With LDA, we obtain for the tetragonal tungsten disilicide (001) surface (film thickness 3.9 Å) a mean density of states in a window of roughly ±0.2 eV centred on EF of 1.050 states/eV per atom.

Calculations on the point defect Nb_Ta in TaWS₄ (space group P3̄m1) (1 of 6 replaced) with PBE+D3(BJ) yield a unit-cell parameter a of 3.228 Å, a cell length c of 24.07 Å, an average distance from the impurity site to the 6 nearest atoms of 2.451 Å and a volume change per atom of -0.163 %.

With PBE+U, we obtain for Sr4Fe2NiPtO12 (space group I4/mmm) (remark: doubtful: it includes the strain energy of another functional's geometry) an energy of mixing ΔE_mix (reference states: Sr₂FeNiO₆ and Sr₂FePtO₆, both in space group P4/mmm) of -47.55 meV atom⁻¹.

With LDA, we obtain for a 2D slab of WSeTe (space group P3̄m1) (4-layer) an ionization potential (IP) of 4.33 eV.